| Crystal | Space group | System | Method | Result |
|---|---|---|---|---|
| Zn2GaBiO6 | R3 | - | HSE06 | conduction-band effective mass 0.23 m0 |
| BeZnSi2Sb4 | I-4 | - | r²SCAN | atomic volume 26 Å^3/atom |
| Cs2NaInH6 | Fm-3m | at p = 1.5 GPa | PET-MAD-S 1.6 (machine-learned potential) | atomic volume 16 Å^3/atom |
| In2Ga3As2Sb3 | R3m | -0.5% equibiaxial strain in (10-10) | HSE06 | strain energy Es 0.514 meV per atom; average in-plane stress (tensile positive) -0.612 GPa |